{"compound": "hexagonal (wurtzite) ZnO(10-10), starting from the bare surface, with 2 F in place of O at 6.0 per nm²", "system": "recoil ejection of ZnF from the surface, outward-normal kick to the whole ZnF group incl. shared ligands, 1 Zn-O, 2 Zn-F and 1 F-Zn bonds to the surface, Zn 0.75 Å below the highest atom, 1.34 nm² cell, 0 K", "method": "r2SCAN", "length of its Zn-O bond to the surface (before the kick) [Å]": 1.97, "mean length of its Zn-F bonds to the surface (before the kick) [Å]": 1.92, "length of its F-Zn bond to the surface (before the kick) [Å]": 1.90, "Zn-F bond length within the group (before the kick) [Å]": 1.90, "total Bader charge of the group (before the kick) [e]": 0.68, "Bader charge of the kicked Zn (before the kick) [e]": 1.41}